Computed values

(100)-oriented Lu2ZnO4 surface (space group C2/m), terminated by O over O and Lu, from the bulk band edges by DFT-HSE06 -> ionization potential (IP) 7.4 eV
Pt, diffusion of Pt-site Ag via Pt vacancies by DFT-r2SCAN -> migration barrier in all three dimensions 1.10 eV, highest saddle-point energy for solute jumps 0.69 eV, diffusional activation energy 1.76 eV, vacancy formation energy (E_vf) 0.58 eV, E_b(sol–vac) (attraction positive) -0.07 eV [measured: Pt (Fm-3m): activation energy of diffusion 2.68 eV (for Ag, at 0.67-0.92 of melting point)]
Mg2CdSe3 (space group Cc), point defect F_{Se}, site 4a at 0.37 0.09 0.12, in the growth that favours it most by r2SCAN+rVV10 with HSE06 band edges (remark: further charges may be stable) -> E_form at the VBM (q = +1) -0.24 eV, E_form at the VBM (q = -1) 3.94 eV
chalcopyrite CdSnAs2 (space group I-42d), As on Cd's site, in the growth that favours it most by r2SCAN+rVV10 with HSE06 band edges (remark: further charges may be stable) -> midgap formation energy 1.18 eV
TeO1.75S0.25 (space group P41212), random alloy by DFT-r2SCAN -> E_form -0.9 eV/atom
monoclinic Fe4Al13 by DFT-r2SCAN -> Fe–Al nearest-neighbor distance 2.36 angstrom
(100)-oriented CaFe2O4 surface (space group Pnma), terminated by Ca over O by r2SCAN+U -> occupied surface-state level above the bulk VBM 0.25 eV, empty surface state depth below E_C 0.13 eV, isotropic part of the surface stress tensor (positive for tension) -0.2 N/m
Cu2SiS3 (space group Cmc21), P on Si's site by r2SCAN with HSE06 band edges -> unpaired-spin count for q = +1 0.00, unpaired-spin count for q = 0 1, unpaired-spin count for q = -1 0.00
(110)-oriented Ba3S4I2 surface (space group C2/c), terminated by I over S, from the bulk band edges by r2SCAN+rVV10 -> E_vac − E_CBM 3.0 eV
AgCd2GaS4 (space group I-42m), (101) surface, ending in half a plane of Ag over S, from the bulk band edges by DFT-r2SCAN -> ionization potential (IP) 6.0 eV
NaPbB5O9 (space group P2_1/c), point defect N_{O}, site 4e at 0.43 0.63 0.73, in the growth that favours it most by r2SCAN with HSE06 band edges -> midgap formation energy 1.58 eV
MgCdGe2As4 (space group I-4), point defect Sb_{Ge}, site 2d at 0 0.5 0.75 by DFT-HSE06 -> (+1/0) donor level above the valence band 1.11 eV, (+1/0) donor level below the conduction band 0.00 eV
scheelite ScVO4, vanadium-on-Sc antisite defect by r2SCAN with HSE06 band edges -> zero-phonon line energy E_ZPL for capture of a hole by the defect with charge 0 2.15 eV, lattice reorganization energy λ (h⁺ capture, initial q = 0) 0.55 eV, mean energy of the phonons coupled to hole capture by a centre of charge 0 82 meV, HR factor S, lower limit (h⁺ capture, charge state 0) 6.7, classical hole capture barrier from the configuration coordinate diagram (initial charge 0) 1.16 eV, PL band maximum ħω_max for radiative capture of a VBM hole in charge state 0 1.60 eV
K2LiGaF6 (space group Fm-3m), point defect Si_{Ga} by DD-RSH-CAM (remark: further charges may be stable) -> (+1/0) donor level above the valence band 11.80 eV, (+1/0) donor level below the conduction band 1.65 eV, (0/-1) acceptor level above the valence band 11.88 eV, (0/-1) acceptor level below the conduction band 1.57 eV
BaCaMgAsP (space group Cmc2_1), point defect Vac_{P} by r2SCAN+rVV10 with HSE06 band edges (remark: further charges may be stable) -> emission linewidth at 300 K for electron capture by the +2 charge state 0.32 eV
(11-1)-oriented AgInSeS surface (space group Cc), terminated by S over In and, on the other side, terminated by Ag over S by r2SCAN+rVV10 -> mean surface energy γ 0.52 J/m2, directionally averaged mean tensile surface stress f -0.1 N/m